DFT results

Compound	Space group	Case	Method	Remark	Minimum Ag–O interatomic distance in charge state +6 [angstrom]	Minimum Ag–O interatomic distance in charge state +5 [angstrom]	Minimum Ag–O interatomic distance in charge state +3 [angstrom]	Minimum Ag–O interatomic distance in charge state +2 [angstrom]	Minimum Ag–O interatomic distance in charge state +1 [angstrom]	Minimum Ag–O interatomic distance in charge state -1 [angstrom]
Pb2ZrTiO6	R3m, no. 160	Ag interstitial	DD-RSH-CAM	this charge state isn't settled	1.97	1.96	1.97	2.13	2.25	2.30